Task: estimate the an independent-particle absorption spectrum (r2SCAN+D4, shifted to HSE06's gap) result for Si4OCl4 (Pm) (remark: by direct transitions alone, 0.28 eV above the indirect gap).
Answer: photon energy at α = 1 × 10⁴ cm⁻¹ 2.25 eV

Q: What does r2SCAN+rVV10 with independent particles and HSE06's gap, where absorption reaches 1 per μm give for K<sub>3</sub>NaAu<sub>2</sub>As<sub>2</sub> (P2<sub>1</sub>/m) (gap: HSE06, wavelength: 1550, thickness: 500)?
A: The photon energy at α = 1 × 10⁴ cm⁻¹ is 1.75 eV.

Q: What does r2SCAN+rVV10 with independent particles and HSE06's gap, where absorption reaches 1 per μm give for ThTiBr<sub>4</sub>Cl<sub>4</sub> (I-4) (remark: by direct transitions alone, 0.04 eV above the indirect gap)?
A: The photon energy at α = 1 × 10⁴ cm⁻¹ is 3.23 eV.

Task: estimate the r2SCAN+rVV10 with independent particles and G0W0's gap, where absorption reaches 1 per μm result for HgGaBSe<sub>4</sub> (I-4) (gap: G0W0, wavelength: 589, thickness: 500).
Answer: photon energy at α = 1 × 10⁴ cm⁻¹ 2.39 eV

Task: estimate the r2SCAN+rVV10 with independent particles and HSE06's gap, where absorption reaches 1 per μm result for LiIn3Br6 (Fm-3m) (remark: by direct transitions alone, 0.82 eV above the indirect gap).
Answer: photon energy at α = 1 × 10⁴ cm⁻¹ 3.57 eV

Task: estimate the r2SCAN with independent particles and HSE06's gap, where absorption reaches 1 per μm result for Sn<sub>2</sub>WO<sub>5</sub> (C2/m) (remark: by direct transitions alone, 0.64 eV above the indirect gap).
Answer: photon energy at α = 1 × 10⁴ cm⁻¹ 3.66 eV

Q: What does r2SCAN+rVV10 with independent particles and HSE06's gap, where absorption reaches 1 per μm give for LiAlSn2Sb4 (I-4) (remark: by direct transitions alone, 0.23 eV above the indirect gap)?
A: The photon energy at α = 1 × 10⁴ cm⁻¹ is 1.02 eV.

Q: What does an independent-particle absorption spectrum (r2SCAN, shifted to HSE06's gap) give for Ba<sub>3</sub>CuZnSb<sub>3</sub> (R3) (remark: by direct transitions alone, 0.49 eV above the indirect gap)?
A: The photon energy at α = 1 × 10⁴ cm⁻¹ is 1.21 eV.

Task: estimate the r2SCAN with independent particles and HSE06's gap, where absorption reaches 1 per μm result for Cs<sub>2</sub>SnF<sub>6</sub> (P-3m1).
Answer: photon energy at α = 1 × 10⁴ cm⁻¹ 8.21 eV

Q: What does an independent-particle absorption spectrum (r2SCAN, shifted to HSE06's gap) give for K<sub>3</sub>Cu<sub>3</sub>P<sub>2</sub> (R-3m)?
A: The photon energy at α = 1 × 10⁴ cm⁻¹ is 2.10 eV, the ε<sub>∞</sub> (IPA) is 6.78, the spread of the absorption onset energy E<sub>onset</sub> between polarisations is 0.53 eV and the computed absorption onset relative to the band gap is 0.02 eV.

Task: estimate the r2SCAN+rVV10 with independent particles and HSE06's gap, where absorption reaches 1 per μm result for Ra3B2Se6 (R-3c) (remark: by direct transitions alone, 0.19 eV above the indirect gap).
Answer: photon energy at α = 1 × 10⁴ cm⁻¹ 3.51 eV

Task: estimate the r2SCAN+rVV10 with independent particles and G0W0's gap, where absorption reaches 1 per μm result for NbTeI (R3m) (gap: G0W0, wavelength: 1064, thickness: 500) (remark: by direct transitions alone, 0.04 eV above the indirect gap).
Answer: photon energy at α = 1 × 10⁴ cm⁻¹ 0.85 eV

Q: What does r2SCAN with independent particles and optB86b-vdW's gap, where absorption reaches 1 per μm give for SnO (Pca2<sub>1</sub>) (remark: by direct transitions alone, 0.54 eV above the indirect gap)?
A: The photon energy at α = 1 × 10⁴ cm⁻¹ is 2.26 eV.

Task: estimate the r2SCAN with independent particles and HSE06's gap, where absorption reaches 1 per μm result for CsBrF (I4/mmm) (gap: HSE06, wavelength: 589, thickness: 500) (remark: by direct transitions alone, 0.37 eV above the indirect gap).
Answer: photon energy at α = 1 × 10⁴ cm⁻¹ 4.22 eV

Q: What does r2SCAN+rVV10 with independent particles and HSE06's gap, where absorption reaches 1 per μm give for α-P4S4 (C2/c) (remark: by direct transitions alone, 0.17 eV above the indirect gap)?
A: The photon energy at α = 1 × 10⁴ cm⁻¹ is 3.07 eV.

Q: What does r2SCAN+rVV10 with independent particles and HSE06's gap, where absorption reaches 1 per μm give for Sr<sub>3</sub>YSbTe<sub>3</sub> (P4/mmm)?
A: The photon energy at α = 1 × 10⁴ cm⁻¹ is 0.72 eV.

Q: What does an independent-particle absorption spectrum (r2SCAN, shifted to HSE06's gap) give for CsKTeO<sub>3</sub> (P-3m1) (remark: by direct transitions alone, 0.16 eV above the indirect gap)?
A: The photon energy at α = 1 × 10⁴ cm⁻¹ is 4.84 eV.

Task: estimate the r2SCAN with independent particles and r2SCAN's gap, where absorption reaches 1 per μm result for SrInON (P6<sub>3</sub>mc).
Answer: photon energy at α = 1 × 10⁴ cm⁻¹ 1.27 eV

Task: estimate the r2SCAN+rVV10 with independent particles and HSE06's gap, where absorption reaches 1 per μm result for wurtzite-derived Mg<sub>2</sub>SbN<sub>3</sub> (gap: HSE06, wavelength: 589, thickness: 500) (remark: by direct transitions alone, 0.24 eV above the indirect gap).
Answer: photon energy at α = 1 × 10⁴ cm⁻¹ 2.23 eV

Task: estimate the r2SCAN+rVV10 with independent particles and r2SCAN+rVV10's gap, where absorption reaches 1 per μm result for ordered Mg<sub>0.2</sub>Cd<sub>0.8</sub>Se (I-4).
Answer: photon energy at α = 1 × 10⁴ cm⁻¹ 1.49 eV

Task: estimate the r2SCAN+rVV10 with independent particles and HSE06's gap, where absorption reaches 1 per μm result for K<sub>2</sub>S<sub>2</sub> (P-62m) (remark: by direct transitions alone, 1.55 eV above the indirect gap).
Answer: photon energy at α = 1 × 10⁴ cm⁻¹ 4.12 eV

Q: What does r2SCAN+rVV10 with independent particles and HSE06's gap, where absorption reaches 1 per μm give for CsBr<sub>2</sub>F (P4/mmm) (remark: by direct transitions alone, 0.92 eV above the indirect gap)?
A: The photon energy at α = 1 × 10⁴ cm⁻¹ is 3.99 eV.

Task: estimate the r2SCAN with independent particles and HSE06's gap, where absorption reaches 1 per μm result for BaAcAgO<sub>3</sub> (Pmmn) (remark: by direct transitions alone, 0.35 eV above the indirect gap).
Answer: photon energy at α = 1 × 10⁴ cm⁻¹ 2.10 eV

Q: What does an independent-particle absorption spectrum (r2SCAN+D4, shifted to HSE06's gap) give for ZnTe<sub>4</sub>Cl<sub>4</sub> (I-4) (remark: by direct transitions alone, 0.64 eV above the indirect gap)?
A: The photon energy at α = 1 × 10⁴ cm⁻¹ is 1.82 eV.